Calculated properties

RhNiZn2 (P4/mmm) by r2SCAN meta-GGA (remark: without LO-TO splitting) -> highest optical phonon frequency at Γ 276 1/cm
SnI2 (tin(II) iodide) (P3m1), [0001], [1-100] shear strain component = +1.12% by HSE06 hybrid DFT -> computed band-gap energy 2.33 eV [expt.: unstrained SnI2 (C2/m): band gap 2.4 eV]
LiFeF4 (Cmmm) by LDA+U (remark: doubtful) -> directionally averaged hole effective mass (harmonic mean) 1.814 m_0
Be2PdO4 (Cmmm) by DFT (PBEsol) -> lowest zone-centre optic mode frequency (negative when imaginary) -354.6 1/cm, orientationally averaged electronic relative permittivity ε_r,∞ 5.865, orientationally averaged refractive index in the long-wavelength limit 2.422